C2 Cu1 In1 Ti4 in P-6m2, no. 187 by r2SCAN → site moments (Cu) 0.07 μB
Ca3 Cu1 Ni3 in Cmcm, no. 63 by r2SCAN → nearest neighbours (Ni–Ni) 2.37 Å, nearest neighbours (Ni–Cu) 2.44 Å, nearest neighbours (Ca–Ni) 2.82 Å
BaSe in Pm-3m by r²SCAN + SOC → valence spin splitting 0.00 meV, valence spin splitting coefficient α 0.00 eV Å, conduction spin splitting 0.00 meV, conduction spin splitting coefficient α 0.00 eV Å
TiMnAl in Amm2 by r2SCAN → mean Bader basin volume (Ti) 12.4 Å³, mean Bader basin volume (Mn) 18.2 Å³, mean Bader basin volume (Al) 14.9 Å³